Calculated properties

| Compound | Space group | Functional | Result |
|---|---|---|---|
| CaZr<sub>2</sub>Rh<sub>3</sub> | #123 | DFT-r2SCAN | B<sub>0</sub> 114 GPa |
| TiTaTc<sub>2</sub>(210) slab | #225 | DFT-r2SCAN | surface energy γ 3.27 J/m² |
| Ti<sub>3</sub>Ta<sub>2</sub>C<sub>4</sub>(201) slab | #12 | DFT-r2SCAN | surface energy γ 2.66 J/m² |
| Sb<sub>3</sub>Se<sub>4</sub>(001) slab | #12 | r²SCAN+D4 | surface energy γ 0.12 J/m² |